compound & space group & system & theory & work function [eV] & experiment \\
\hline
GeSiTi(001) & C2/c & 6.5 Å thin film & GGA-PBE & 3.9 & - \\
ScVB2 & Pmn21 & (100) surface, 9.2 Å film & GGA-PBEsol & 3.6 & - \\
zirconium nitride ZrN & P6$_{3}$/mmc & (10$\bar{1}$0) surface plane, 5.5 Å thin film & GGA-PBE & 3.5 & ZrN (Fm-3m): work function 3.9 eV \\
FeB-type HfSi(100) & Pnma & 6.8 Å thin film & GGA-PBEsol & 2.9 & - \\
Mn-Fe-Co compound MnFe$_{2}$Co & P4mm & (110) surface plane, 5.9 Å thin film & GGA-PBEsol & 4.9 & - \\
Ni-Pt compound NiPt & R$\bar{3}$m & (10$\bar{1}$0) surface plane, 4.7 Å thin film & GGA-PBE & 5.2 & - \\
tantalum niobium silicide Ta$_{2}$NbSi$_{6}$ & - & (001) surface slab, t$_{film}$ ≈ 13 Å, surface ∥ parent {0001}_hex, W replacing the outermost Ta & GGA-PBE & 4.5 & - \\
Ru2Ni & P-3m1 & (11-20) surface, 3.9 Å film & GGA-PBEsol & 4.5 & - \\